Simulation summary

According to ωB97M-V//r²SCAN+rVV10, the reaction Al* + F* + CH4(g) → Al(CH3)* + HF(g) at a top Al atom (originally bonded to 6 F) on α-AlF₃(01-12), six-coordinated site (1.92 nm² cell) (remark: not checked against measurements) has a reaction energy of the ligand's uptake of 2.06 eV.